DFT results

compound & space group & case & method & remark & conduction-band effective mass [m₀] & measured \\
\hline
KLaTi2O6 & Fm-3m & - & mBJ & doubtful & 0.98 & - \\
YPbPI2 & P-6m2 & - & r2SCAN & - & 1.11 & - \\
In$_2$GaYN$_4$ (indium gallium yttrium nitride) & Pm, #6 & uniaxially strained by +2% along [001], zero transverse strain & r2SCAN & - & 0.13 & - \\
ordered Mg$_{0.25}$Zn$_{0.75}$O & Amm2, #38 & - & PBEsol & - & 0.22 & - \\
ordered Sn$_{1.5}$Ge$_{1.5}$N$_4$ & Pm, #6 & - & PBEsol & - & 0.16 & - \\
YNbO$_4$ (yttrium niobium oxide) & P$\bar{4}$m2, #115 & at 20 GPa & SCAN & doubtful & 0.90 & - \\
Ruddlesden-Popper Sr$_2$SnO$_4$ & I4/mmm, #139 & (110) in-plane biaxial strain of +0.8% & PBEsol & - & 0.35 & - \\
Pb$_3$ZrTi$_2$O$_9$ (lead zirconium titanium oxide) & Pm, #6 & - & SCAN & doubtful & 1.11 & - \\
InGaS2 & R3m & - & LDA & - & 0.13 & - \\
hexagonal perovskite CsMgCl$_3$ & - & -0.75% [0001] uniaxial strain & PBE & - & 0.38 & - \\
GaP (gallium phosphide) & - & (110) in-plane biaxial strain of +1% & PBEsol & doubtful & 0.31 & unstrained GaP (F-43m): electron mass = 0.35 m_e (298 K) \\
Mg2SiGeO6 & Cm & - & PBEsol & - & 0.37 & - \\
SnSi2O6 & C222 & - & PBEsol & - & 0.65 & - \\
CdZnCl2Br2 & Cm & +3% biaxial strain in the (100) plane, other dimensions held & PBE+D3(BJ) & - & 0.33 & - \\
rubidium fluorosulfite & P2$_1$/m, No. 11 & (001) in-plane biaxial strain of +2%, no out-of-plane cell relaxation & LDA & doubtful & 1.89 & - \\
orthorhombic Na2CrO4 & Cmcm & - & r2SCAN & doubtful & 3.28 & - \\
HfSn$_3$O$_8$ (hafnium tin oxide) & I$\bar{4}$2m, #121 & using the HfZr$_3$O$_8$ cell parameters & GLLB-SC & - & 0.29 & - \\
Ga2AlPAs2 & P3m1 & - & PBE & - & 0.06 & - \\
rutile TiO$_2$ & P4$_2$/mnm, #136 & at 3 GPa & LDA & doubtful & 0.77 & TiO2 (anatase, I41/amd) at ambient pressure: electron mass = 1 m_e (smallest effective mass, slightly oxygen-deficient) \\
CdZnTiSe$_4$ (cadmium zinc titanium selenide) & I$\bar{4}$, #82 & (001) in-plane biaxial strain of +1.5% & PBEsol & doubtful & 0.81 & - \\
ordered Zr$_{0.25}$Ti$_{0.75}$O$_2$ & Cm, #8 & at 20 GPa & PBE & doubtful & 2.19 & - \\
ordered In$_{0.5}$Al$_{0.5}$N & P3m1, #156 & -1.5% [0001] uniaxial strain & PBE+D3(BJ) & - & 0.14 & - \\
BaPbSn$_2$O$_6$ (barium lead tin oxide) & P4/mmm, #123 & - & PBEsol & - & 0.22 & - \\
GeSi$_2$ & C2/m, #12 & -1.5% [100] uniaxial strain & r2SCAN & doubtful & 0.29 & - \\
ordered W$_{0.5}$Mo$_{0.5}$Se$_2$ & - & two-dimensional (2D) nanosheet, +1% equibiaxial in-plane strain & WC & - & 0.42 & - \\
ordered In$_{0.5}$Ga$_{0.5}$N & Cm, #8 & shear strain of +1.8% between the [100] and [010] directions & PBE+D3(BJ) & - & 0.06 & - \\
KLaHf$_2$O$_6$ (potassium lanthanum hafnium oxide) & Amm2, #38 & - & PBE & doubtful & 0.79 & - \\
YInTe$_2$Cl$_2$ & - & two-dimensional (2D) nanosheet & revPBE & - & 0.80 & - \\
ordered Ga$_{1.5}$Al$_{0.5}$O$_3$ & Cm, #8 & - & TASK & - & 0.33 & - \\
alpha-rhombohedral B & - & shear strain of +2.4% between the [1$\bar{1}$00] and [0001] directions & PBEsol & doubtful & 0.70 & unstrained B (β-rhombohedral, R-3m): electron mass = 4.5 m_e \\
LiBiV$_2$O$_7$ (lithium bismuth vanadium oxide) & C2, #5 & - & r2SCAN & doubtful & 2.15 & - \\
Sr2HfZrO6 & Fm-3m & - & PBE & - & 0.50 & - \\